formula & case & theory & result \\
\hline
polar orthorhombic (Pca21) HfO2 with Al on 3.12% of the cation sites, Y on 3.12% of the cation sites and compensating vacancies on 1.56% of the O sites & stress-free, one quasi-random Hf30AlYO63 cell & r2SCAN+rVV10 & mean Born effective charge of Al 3.10 e; mean Born effective charge of Hf 5.16 e; mean Born effective charge of Y 3.96 e; mean Born effective charge of O -2.57 e \\
(Al, W) co-doped monoclinic HfO2 (P21/c) with 12.5% Al and 6.25% W on the cation sites & 0 GPa, Hf26Al4W2O64 quasirandom supercell, single configuration & r2SCAN+rVV10 & mean Born effective charge of Al 3.40 e; mean Born effective charge of Hf 5.13 e; mean Born effective charge of W 6.32 e; mean Born effective charge of O -2.49 e \\